r²SCAN+rVV10 gives benzene adsorbed on Ru(0001), with a quarter layer of O in hcp hollows (2×2) (coverage 0.99 × 10¹⁴ cm⁻², molecular state) an adsorbate net charge from Bader analysis of -0.16 e and a change in surface work function due to the adsorbate of -1.03 eV.